{"formula": "amorphous InGaZnO4 of low density (5.24 g/cm³)", "case": "Ga atom (bonded to 5 O; 2.85 Å from the defect) at an O vacancy holding two H (charge +2; as one H on metal and a hydroxyl; the missing O was bonded to 2 Ga and 2 Zn; nearest metals Ga at 1.8 Å, Ga at 1.9 Å, Zn at 2.6 Å, Zn at 3.4 Å and Zn at 3.6 Å)", "xc": "DFT (r2SCAN)", "remark": "not checked against measurements; a learned potential made the glass; includes a lasting rearrangement of the glass; without the cell's charged background, about 0.2 eV higher per unit of positive charge; with the core hole its sign may differ", "initial-state Ga 1s binding energy relative to the average for gallium in the defect-free film [eV]": -0.40, "initial-state gallium 1s core-electron binding energy minus that of the same atom without the defect [eV]": 0.04}
{"formula": "bare Ir(111)", "case": "C atom (bonded to H and 2 C, and to Ir of the surface; C-C 1.44 to 1.45 Å, C-surface Ir 2.34 Å) of intact adsorbed CoCp2, coverage 0.98 per nm²", "xc": "r²SCAN on r²SCAN+rVV10 geometries", "remark": "partly dissociated, with a bond stretched by over 18%", "Bader charge on C in the ground state [e]": -0.14, "Bader charge of C with the core hole (hole charge included) [e]": -1.19, "number of electrons gained by the adsorbate on core-hole formation from Bader analysis, which overestimates the charge transfer": 0.90}
{"formula": "β-Si3N4(0001) with 6.0 NH2 and 6.0 NH per nm²", "case": "surface N atom (bonded to 2 Si, and to Si of the adsorbate; 1.3 Å below the adsorbate-free surface's top heavy atom) beside the adsorbed product of the step N-H* + N-SiCl3* → (N)2SiCl2* + HCl (earlier: SiCl4 binds at N-H and loses Cl as HCl), coverage 0.67 per nm²", "xc": "r²SCAN on r²SCAN+rVV10 geometries", "remark": "the product may have lower forms", "Bader charge on N in the ground state [e]": -2.29, "Bader charge of N with the core hole (hole charge included) [e]": -1.72}
{"formula": "non-crystalline Ta₂O₅ with 4.7 surface OH groups per square nanometer", "case": "reaction O-H* + HfCpCl3 → O-Hf(C5H5)Cl2* + HCl (HfCpCl3 = trichloro(cyclopentadienyl)hafnium), 1.27 nm² cell", "xc": "ωB97M-V//r²SCAN+rVV10", "remark": "not checked against measurements; one patch of a glass that a learned potential made; other bonds change too; the slab has a lower form", "reaction energy from the separated reactants to the adsorbed products [eV]": -1.36, "overall energy change of reaction from isolated reactants to isolated products [eV]": -0.87, "E_des of the gaseous product [eV]": 0.48}